Computed values

We ran r²SCAN+rVV10 on the reaction Al-O + H2 → Al-H + H-O of one molecule with one Al-O bond in Zr2Al2O7 (amorphous) (at one 1.81 Å bond picked for a low product, with the attacked Al bonded to 5 O, and the leaving O to 2 Al and 1 Zr at angles of 104° and 136° to the bond, in the product) (remark: a learned potential made the glass; other bonds change too; the attacked bond doesn't fully break) and found that its Bader charge of the attacked Al is 2.48 e, its Bader charge of the leaving O is -1.51 e, its Bader charge of the molecule's attacking H is -0.69 e and its Bader charge of the transferred H is 0.66 e.